Computed values

At the LDA level, trigonal WSSe in #164 (+4.5% shear strain between [1-100] and [11-20]) shows an energy relative to the unstrained cell of 10.93 meV/atom and a shear stress of 4.245 GPa.
According to PBE, tetragonal KLaTi₂O₆ in #123 (-0.8% biaxial strain in the (001) plane) has an energy relative to the unstrained cell of 1.682 meV/atom and a mean in-plane stress, positive in tension of -2.538 GPa.